Calculated properties

crystal, system, functional, remark, result
"Si DB (3 N back-bonds) with P on the Si site, Si3N4 on polar Al0.25Ga0.75N, near-interface", "5.1 Å into amorphous Si3N4 from interface 2 (N face, (000-1), of Al0.25Ga0.75N)", HSE, one site in one model, "net magnetic moment (spin only) in charge state +1 1 μB; length of the shortest bond formed by the P atom, with N, charge state +1 1.613 angstrom; IAO charge of the P atom, charge state +1 1.39 e; Hirshfeld spin moment of the P atom carrying the most spin, charge state +1 0.50 μB"
ordinary Si-Si bond close to the interface of SiO2 with Si0.5Ge0.5(001) coherently strained to Si, "1.5 Å into the Si0.5Ge0.5 from interface 1, at a site bonded to 1 Ge + 1 O + 2 Si", HSE, one site in one model, "net magnetic moment (spin only) in charge state -1 1 μB; shortest distance across the site, Si-Si (charge state -1) 2.28 Å; Hirshfeld spin moment of the Ge atom carrying the most spin, charge state -1 0.16 μB"
S on C's site with added H near the interface of SiO2 on 4H-SiC(11-20), 2.2 Å into the 4H-SiC from interface 1, HSE, one site in one model, net magnetic moment (spin only) in charge state -1 0.00 μB
oxygen at an interstitial site near the junction of orthorhombic-phase Hf0.5Zr0.5O2(100) and amorphous SiO2, "0.8 Å into amorphous SiO2 from interface 2, bonded to 1 O + 1 Si at charge +2 and to 1 Hf + 2 Si at charge -2", HSE, one site in one model, "net magnetic moment (spin only) in charge state -1 1 μB; length of the shortest bond formed by the O atom, with Si, charge state -1 1.627 angstrom; IAO charge of the O atom, charge state -1 -0.77 e; Hirshfeld spin moment of the O atom carrying the most spin, charge state -1 0.60 μB"
N on O's site near the interface of SiO2 on Si(001), "0.5 Å deep in the a-SiO2 layer measured from interface 2, bonded to 2 Si", HSE, one site in one model, "net magnetic moment (spin only) in charge state -1 0.00 μB; length of the shortest bond formed by the N atom, with Si, charge state -1 1.631 angstrom; IAO charge of the N atom, charge state -1 -1.18 e"
H interstitial near the Ge(001) interface with Al2O3, "0.9 Å into the amorphous Al2O3 from interface 1, the upper (001) face of Ge against Al2O3, bonded to 1 O at charge +1, bonded to 1 O at charge -1", HSE, one site in one model, "net magnetic moment (spin only) in charge state +1 0.00 μB; length of the shortest bond formed by the H atom, with O, charge state +1 0.989 angstrom; IAO charge of the H atom, charge state +1 0.39 e"
Ga dangling bond with three N back-bonds and added NH2 near the SiO2 interface on the polar faces of GaN, "SiO2/GaN interface 1, gallium-polar (0001) orientation of the GaN, 0.6 Å into the GaN", HSE, one site in one model; the passivant also bonds to other atoms; its depth differs with its charge, net magnetic moment (spin only) in charge state 0 0.00 μB
a Ga dangling bond (backed by three N) with added H near the interface of SiO2 on the polar faces of Al0.25Ga0.75N, "0.6 Å into the Al0.25Ga0.75N from interface 1, the metal face, (0001), of Al0.25Ga0.75N against SiO2", HSE, one site in one model, net magnetic moment (spin only) in charge state 0 0.00 μB
As vacancy near the As-terminated In0.5Ga0.5As(001)/Al2O3 interface, "3.8 Å deep in In0.5Ga0.5As, measured from interface 1 (upper As-terminated (001) face of In0.5Ga0.5As against Al2O3), 2 Ga + 2 In neighbours", HSE, one site in one model, "net magnetic moment (spin only) in charge state +2 1 μB; shortest distance between Ga atoms on opposite sides of the vacancy, charge state +2 4.69 angstrom; Hirshfeld spin moment of the Ga atom carrying the most spin, charge state +2 0.44 μB"
a Si vacancy near the interface of SiO2 on Si0.75Ge0.25(110) strained to Si, "6.7 Å into the Si0.75Ge0.25 from interface 1, at a site bonded to 2 Ge + 2 Si", HSE, one site in one model, "net magnetic moment (spin only) in charge state 0 0.00 μB; shortest Si–Ge separation across the vacancy, charge state 0 2.92 angstrom"
indium on the aluminum site near the interface of a-Al2O3 on a-InGa3Zn2O8, "5.2 Å deep in the a-Al2O3 layer measured from interface 1, bonded to 6 O", HSE, one site in one model, "net magnetic moment (spin only) in charge state 0 0.00 μB; length of the shortest bond formed by the In atom, with O, charge state 0 2.009 angstrom; IAO charge of the In atom, charge state 0 1.31 e"
interstitial C defect in the near-interface region of an Al2O3/4H-SiC(0001) stack, "3.1 Å into the amorphous Al2O3 from interface 1, the Si face, (0001), of 4H-SiC against Al2O3, bonded to 1 Al + 2 O at charge +2, bonded to 4 Al at charge -4", HSE, one site in one model; its depth differs with its charge, "net magnetic moment (spin only) in charge state +1 1 μB; length of the shortest bond formed by the C atom, with O, charge state +1 1.383 angstrom; IAO charge of the C atom, charge state +1 -0.02 e; Hirshfeld spin moment of the C atom carrying the most spin, charge state +1 0.56 μB"
near-interfacial O_i defect in a SiO2/Si3N4 stack, "z = 1.4 Å into a-Si3N4 (z = 0 at interface 2), nearest bonded atoms 2 Si at q = +2 and 2 Si at q = -2", HSE, one site in one model; its depth differs with its charge, "net magnetic moment (spin only) in charge state -2 0.00 μB; length of the shortest bond formed by the O atom, with Si, charge state -2 1.594 angstrom; IAO charge of the O atom, charge state -2 -0.92 e"
V_O–F complex near the a-HfO2/a-Al2O3 interface, distance from interface 1 into the amorphous Al2O3: 1.9 Å, HSE, one site in one model, "net magnetic moment (spin only) in charge state +1 0.00 μB; length of the shortest bond formed by the F atom, with Al, charge state +1 1.750 angstrom; IAO charge of the F atom, charge state +1 -0.48 e"
interstitial F near the a-Al2O3/a-InGaZn4O7 interface, "layer: amorphous Al2O3, distance from interface 1: 0.1 Å, bonded atoms: 1 Al + 1 Zn (charge +1), 2 Al (charge -1)", HSE, one site in one model; the defect moves or rebonds away from this site, "net magnetic moment (spin only) in charge state -1 0.00 μB; length of the shortest bond formed by the F atom, with Al, charge state -1 1.913 angstrom; IAO charge of the F atom, charge state -1 -0.57 e"
"near-interfacial V_O defect containing 2 added H atoms, a-SiO2 on a-InGaZnO4", distance from interface 2 into the amorphous InGaZnO4: 3.1 Å, HSE, one site in one model; the passivant doesn't stay bonded at the defect, net magnetic moment (spin only) in charge state +4 0.00 μB
interstitial H near the interface of HfO2 on Ge(001), "1.2 Å into the Ge from interface 2, the lower (001) face of Ge against HfO2, bonded to 1 O at charge +1, bonded to 1 O at charge -1", HSE, one site in one model; its depth differs with its charge, "net magnetic moment (spin only) in charge state +1 0.00 μB; length of the shortest bond formed by the H atom, with O, charge state +1 0.975 angstrom; IAO charge of the H atom, charge state +1 0.42 e"
O vacancy with added NH near the interface of amorphous Al2O3 on ZnO(11-20), distance from interface 1 into the amorphous Al2O3: 0.5 Å, HSE, one site in one model, net magnetic moment (spin only) in charge state 0 0.00 μB
V_Si near the interface of HfO2/SiO2 on Si0.75Ge0.25(001) strained to Si, "7.3 Å into the Si0.75Ge0.25 from interface 4, the lower (001) face of Si0.75Ge0.25 against SiO2, site bonded to 1 Ge + 3 Si", HSE, one site in one model, "net magnetic moment (spin only) in charge state -1 1 μB; shortest Si–Ge separation across the vacancy, charge state -1 2.74 angstrom; Hirshfeld spin moment of the Si atom carrying the most spin, charge state -1 0.43 μB"
an O vacancy with added F near the interface of amorphous Al2O3 on SnO(001), 1.1 Å into the amorphous Al2O3 from interface 1, HSE06+D3(BJ), one site in one model, "net magnetic moment (spin only) in charge state +1 0.00 μB; length of the shortest bond formed by the F atom, with Al, charge state +1 1.757 angstrom; IAO charge of the F atom, charge state +1 -0.49 e"
a regular O atom (as a self-trapping site) near the interface of amorphous HfO2 on amorphous SiO2, "4.6 Å into the amorphous HfO2 from interface 2, at a site bonded to 2 Hf", HSE, one site in one model; the defect moves or rebonds away from this site, net magnetic moment (spin only) in charge state +2 0.00 μB
Ge vacancy near the GeO2/Ge(001) interface, "2.1 Å into Ge from interface 1, 4-fold Ge-coordinated site", HSE, one site in one model; the defect moves or rebonds away from this site, "net magnetic moment (spin only) in charge state 0 0.00 μB; shortest distance between Ge atoms on opposite sides of the vacancy, charge state 0 2.50 angstrom"
O interstitial near the Si(001) interface with HfO2, "0.5 Å into the Si from interface 2, the lower (001) face of Si against HfO2, bonded to 2 Si at charge 0", HSE, one site in one model, "net magnetic moment (spin only) in charge state 0 0.00 μB; length of the shortest bond formed by the O atom, with Si, charge state 0 1.612 angstrom; IAO charge of the O atom, charge state 0 -0.89 e"
indium on the hafnium site near the interface of a-HfO2 on a-In2O3, "5.4 Å deep in the a-HfO2 layer measured from interface 1, bonded to 7 O", HSE, one site in one model, "net magnetic moment (spin only) in charge state -1 0.00 μB; length of the shortest bond formed by the In atom, with O, charge state -1 2.178 angstrom; IAO charge of the In atom, charge state -1 1.18 e"